DFT results

We ran TASK on V_O near the a-SiO2/a-InGaZnO4 interface (layer: amorphous InGaZnO4, distance from interface 1: 5.4 Å, bonded atoms: 2 Ga + 1 In + 1 Zn) (remark: one site in one model; the glass itself may hold the carrier; not converged with the cell's size; a lower structure may be missing; the same calculation in HSE06 missed its lab check) and found that its Fermi level above the amorphous InGaZnO4 VBM at which charge states +2 and 0 have equal formation energy is 2.16 eV.
We ran HISS on an O vacancy with added S near the interface of amorphous Al2O3 on amorphous InGaZnO4 (0.2 Å into the amorphous InGaZnO4 from interface 1) (remark: one site in one model; one charge is only metastable; the glass itself may hold the carrier; includes a wider rearrangement of the stack; the same calculation in HSE06 missed its lab check) and found that its Fermi level above the amorphous InGaZnO4 VBM at which charge states +4 and +3 have equal formation energy is 3.65 eV.